First-principles data

[revTPSS] SrNiCuSi [P63mc] (remark: doubtful: it includes the strain energy of another functional's geometry): energy of formation = -0.4 eV/atom
[DFT-HSE06] Cl6Fr2InTl [Fm-3m]: computed band gap = 3.6 eV